tetragonal CoPdGe (P4/nmm), (100) slab, 5.4 Å thick; optB88-vdW; average DOS within approximately ±0.2 eV of the Fermi level 1.041 states/eV per atom; near-EF spin polarization -57.77 %; largest local magnetic moment (spin contribution) 0.926 μB
B2 RuZr (Pm-3m); PBE; average DOS within approximately ±0.2 eV of the Fermi level 0.304 states/eV per atom
cubic YPdGe (F-43m); PBEsol; average DOS within approximately ±0.2 eV of the Fermi level 1.164 states/eV per atom; mean carrier speed at the Fermi energy 2.528 10⁵ m/s
dhcp Co (P63/mmc), (0001) surface, 13.9 Å film; PBEsol; average DOS within approximately ±0.2 eV of the Fermi level 0.871 states/eV per atom; near-EF spin polarization -63.41 %; largest local magnetic moment (spin contribution) 1.666 μB
monoclinic Nb2Cr2CN (P2_1/m), (010) slab, 6.1 Å thick; r2SCAN+rVV10 (remark: doubtful: a missing or small moment may come from starting with too little spin, or none); average DOS within approximately ±0.2 eV of the Fermi level 0.654 states/eV per atom
tetragonal Mn2CdSi (P4/mmm), (110) slab, 7.7 Å thick; PBE; average DOS within approximately ±0.2 eV of the Fermi level 0.739 states/eV per atom; near-EF spin polarization -20.32 %; largest local magnetic moment (spin contribution) 2.785 μB
Ta2AsP (Imm2), (010) surface, 5.1 Å film; LDA; average DOS within approximately ±0.2 eV of the Fermi level 0.811 states/eV per atom
tetragonal TiVMnFe (P4mm), (110) slab, 4.1 Å thick; PBEsol (remark: doubtful); average DOS within approximately ±0.2 eV of the Fermi level 1.340 states/eV per atom